Formula; Symmetry; System; Method; Remark; Maximum eigenvalue of the atom's 3×3 on-site Hessian block (all other atoms frozen) [eV/Å²]; on-site IFC (intermediate axis, other atoms fixed) [eV/Å²]; on-site force constant along the softest direction (all other atoms fixed) [eV/Å²]
4H-carborundum; P6_3mc; substitutional aluminum on the silicon site adjacent to substitutional oxygen on the carbon site, 4H polytype, charge -1, C1 symmetry, atom: the defect's O, with 2 Si and 1 Al as neighbours; r²SCAN; the structure may be metastable in r2SCAN; 24.9; 16.8; 7.33